Calculated properties

When the Si hop via Si0–Si2+–O at the (001) Si/SiO2 interface (model A, entry 47, d_Si–Si = 2.36 Å, θ_Si–O–Si = 147°) is calculated with HSE06, the formation energy E_f relative to the atom in bulk crystalline Si is 4.61 eV, the E_final − E_initial for the jump is -1.39 eV and the diffusion barrier is 0.0866 eV.